Simulation summary

crystal, space group, case, functional, remark, result
YSi3, "I4/mmm, tetragonal", interstitial Ni, DFT-PBEsol, -, binding energy for single-Ni insertion 1.16 eV; relaxation volume of one Ni interstitial 6.8 Å3; net spin moment change of the simulation cell after inserting one nickel atom 0.00 μB
SrNb8O14, "Pbam, orthorhombic", interstitial Ni, DFT-r2SCAN, may include the filling of a band, binding energy for single-Ni insertion -2.39 eV
Sc4As3Te, Cmmm, interstitial Ni, DFT-r2SCAN, -, binding energy for single-Ni insertion -0.26 eV; relaxation volume of one Ni interstitial 10.0 Å3; net spin moment change of the simulation cell after inserting one nickel atom 0.00 μB
ordered Hf0.2Zr0.8C, "I4/mmm, tetragonal", interstitial Ni, DFT-r2SCAN, -, binding energy for single-Ni insertion -4.32 eV; relaxation volume of one Ni interstitial 14.8 Å3; net spin moment change of the simulation cell after inserting one nickel atom 0.00 μB
Nb3AlC2, "P6_3/mmc, hexagonal", interstitial Ni, DFT (LDA), -, binding energy for single-Ni insertion 0.14 eV; relaxation volume of one Ni interstitial 6.0 Å3; net spin moment change of the simulation cell after inserting one nickel atom 0.00 μB
monoclinic ZrO2, P21/c, interstitial Ni, DFT-r2SCAN, -, binding energy for single-Ni insertion -3.60 eV; relaxation volume of one Ni interstitial 7.8 Å3; net spin moment change of the simulation cell after inserting one nickel atom 0.00 μB
Ni2Si3, "P6_3/mmc, hexagonal", Ni self-interstitial, DFT-r2SCAN, -, binding energy for single-Ni insertion 0.67 eV; relaxation volume of one Ni interstitial 9.2 Å3; net spin moment change of the simulation cell after inserting one nickel atom 0.00 μB
Nd3SbTe2, "Immm, orthorhombic", interstitial Ni, r2SCAN+rVV10, 4f moments left out, binding energy for single-Ni insertion -0.38 eV; relaxation volume of one Ni interstitial 3.7 Å3; net spin moment change of the simulation cell after inserting one nickel atom 0.00 μB
YRh4Ge6, "I-42m, tetragonal", interstitial Ni, DFT-r2SCAN, -, binding energy for single-Ni insertion 0.06 eV; relaxation volume of one Ni interstitial 3.9 Å3; net spin moment change of the simulation cell after inserting one nickel atom 0.00 μB
hexagonal gadolinium indate, -, interstitial Ni, DFT-r2SCAN, -, binding energy for single-Ni insertion -3.32 eV; relaxation volume of one Ni interstitial 10.5 Å3; net spin moment change of the simulation cell after inserting one nickel atom 0.00 μB
Bi2Mg4O9, "P-3c1, trigonal", interstitial Ni, DFT-r2SCAN, may include the filling of a band, binding energy for single-Ni insertion -0.10 eV
ordered Cd0.5Zn0.5Te0.75Se0.25, "C2, monoclinic", interstitial Ni, r2SCAN+rVV10, -, binding energy for single-Ni insertion -1.80 eV; relaxation volume of one Ni interstitial 4.6 Å3; net spin moment change of the simulation cell after inserting one nickel atom 0.00 μB
HoNi2Al5, Immm, interstitial Ni, DFT-r2SCAN, 4f moments left out, binding energy for single-Ni insertion -0.40 eV; relaxation volume of one Ni interstitial 10.9 Å3; net spin moment change of the simulation cell after inserting one nickel atom 0.00 μB
Ti5TaC5, "C2/m, monoclinic", interstitial Ni, DFT-r2SCAN, -, binding energy for single-Ni insertion -2.38 eV; relaxation volume of one Ni interstitial 8.5 Å3; net spin moment change of the simulation cell after inserting one nickel atom 0.00 μB
Pd7Au5, C2/m, interstitial Ni, DFT-r2SCAN, -, binding energy for single-Ni insertion -2.16 eV; relaxation volume of one Ni interstitial 20.4 Å3; net spin moment change of the simulation cell after inserting one nickel atom 4.6 μB